DFT results

PET-OMat-S (machine-learned potential) gives Ag$_{4}$CsKRb$_{2}$S$_{4}$ in C2/m, No. 12 a formation energy of -0.65 eV/atom.
DFT (LDA) gives Hg$_{4}$SSe$_{7}$Zn$_{4}$ in P1, No. 1 a formation energy of -0.45 eV/atom.
DFT (r2SCAN) gives CdMgO$_{4}$V in Cm, No. 8 a formation energy of -2.21 eV/atom.
DFT (PBEsol) gives As$_{3}$MgO$_{6}$Rb in R3, No. 146 a formation energy of -1.55 eV/atom.
MS0 gives CuRh in P4/nmm, No. 129 a formation energy of 0.04 eV/atom.
optB88-vdW gives Cd$_{6}$S$_{5}$Te in P1, No. 1 (remark: doubtful: it includes the strain energy of another functional's geometry) a formation energy of -0.57 eV/atom.
DFT (r2SCAN) predicts that GaAl3P2As2 in Pmm2 has a formation energy of -0.63 eV/atom.
hybrid DFT (HSE06) gives AgAuLaZn in R3m, No. 160 a formation energy of -0.43 eV/atom.
DFT (r2SCAN) gives Cs2La2ZnCdTe6 in Amm2 a formation energy of -1.39 eV/atom.
MS0 predicts that LiO$_{8}$ in F222, No. 22 has a formation energy of -0.17 eV/atom.
DFT (PBEsol) gives CdEu$_{4}$STe$_{4}$ in R3m, No. 160 a formation energy of -1.48 eV/atom.
DFT (PBEsol) predicts that NbWHfC3 in P3m1, trigonal has a formation energy of 0.07 eV/atom.
vdW-DF3-opt1 predicts that NbSi$_{3}$Ti$_{2}$ in P-6m2, No. 187 (remark: doubtful: it includes the strain energy of another functional's geometry) has a formation energy of -0.43 eV/atom.
DFT (PBEsol) gives ordered Sn$_{0.5}$Ge$_{0.25}$Si$_{0.25}$ in C2, No. 5 a formation energy of 0.06 eV/atom.
hybrid DFT (HSE06) predicts that InMg$_{5}$Si in P4/mmm, No. 123 (remark: doubtful: it includes the strain energy of another functional's geometry) has a formation energy of -0.04 eV/atom.
PET-MAD-S 1.6 (machine-learned potential) gives Br$_{4}$I$_{2}$K$_{2}$Te in I4/m, No. 87 a formation energy of -1.20 eV/atom.
hybrid DFT (HSE06) predicts that AlGa$_{2}$La$_{3}$Si$_{3}$Sr$_{3}$ in C2, No. 5 has a formation energy of -0.59 eV/atom.
r2SCAN+rVV10 predicts that GaMn$_{2}$Ti in Fm-3m, No. 225 (remark: doubtful) has a formation energy of -0.32 eV/atom.
mBEEF predicts that C$_{2}$GeTi$_{3}$ in P6$_{3}$/mmc, No. 194 (remark: doubtful: it includes the strain energy of another functional's geometry) has a formation energy of -0.93 eV/atom.
DFT (LDA) gives As$_{2}$P$_{9}$Sb in P1, No. 1 (remark: doubtful: it includes the strain energy of another functional's geometry) a formation energy of 0.13 eV/atom.
DFT (r2SCAN) predicts that Y2AuGe in Amm2 has a formation energy of -1.01 eV/atom.
AM05 gives MgRu$_{2}$Sc$_{3}$ in P4/mmm, No. 123 a formation energy of -0.40 eV/atom.
PET-OMAD-S (machine-learned potential) predicts that Mg3Zn5Ge4 in P-43m has a formation energy of -0.06 eV/atom.
optB86b-vdW gives AgTi$_{4}$ in I4/mmm, No. 139 a formation energy of -0.01 eV/atom.
rMS-RPBEl gives AlNiRuTa in F-43m, No. 216 a formation energy of -0.50 eV/atom.
TM predicts that AsO$_{3}$Sc in R3m, No. 160 has a formation energy of -2.42 eV/atom.
DFT (r2SCAN) predicts that AlGa$_{3}$InN$_{5}$ in Imm2, No. 44 has a formation energy of -0.69 eV/atom.
mBEEF predicts that MgNb$_{2}$Rh$_{3}$ in P4/mmm, No. 123 has a formation energy of -0.54 eV/atom.
PET-OMat-S (machine-learned potential) gives Ir$_{2}$P$_{2}$STe in P2$_{1}$, No. 4 a formation energy of -0.55 eV/atom.
hybrid DFT (HSE06) predicts that AuSiSr$_{2}$ in Amm2, No. 38 (remark: doubtful: it includes the strain energy of another functional's geometry) has a formation energy of -0.52 eV/atom.
PET-OMat-S (machine-learned potential) gives Hf$_{2}$InW in P4/mmm, No. 123 a formation energy of -0.13 eV/atom.
mBEEF gives AlZn$_{3}$ in R-3m, No. 166 a formation energy of 0.01 eV/atom.